monoclinic As<sub>4</sub>Tc [Cc, No. 9] was studied in HSE06 hybrid DFT, where its calculated minimum vertical gap between the valence and conduction bands equals 1.43 eV, its calculated band gap with SOC equals 0.95 eV, its mass density equals 6.92 g/cm3 and its decomposition energy (negative if stable) equals -14 meV atom⁻¹. cubic CoCr<sub>2</sub>Sc [F-43m, No. 216] was studied in r2SCAN meta-GGA, where its volume equals 15 Å3/atom. Within r²SCAN+rVV10, CuPtMo2S6 [C2] is found to have a mass density of 5.39 g/cm3, a decomposition energy (negative if stable) of 112 meV atom⁻¹, an atomization energy per atom of 4.72 eV per atom and a density of states at the Fermi energy of 0.12 per eV per atom. Within r2SCAN meta-GGA, orthorhombic RuScSn<sub>2</sub> [Cmce, No. 64] is found to have a ΔE<sub>f</sub> of -0.5 eV per atom. Within r²SCAN+rVV10, MoMn3As3 [C2/m] is found to have a volume of 16 Å3/atom. The (100) surface of K2VMnH6 [Fm-3m] was studied in r²SCAN+rVV10, where its γ<sub>surf</sub> equals 0.7 J m-2. Within r2SCAN meta-GGA, triclinic HfNb<sub>2</sub>O<sub>5</sub> [P-1, No. 2] is found to have a ΔE<sub>f</sub> of -3.0 eV per atom. Within r2SCAN meta-GGA, the (110) surface of HfTi5Cr6Ge6 [Amm2] is found to have a γ<sub>surf</sub> of 2.0 J m-2.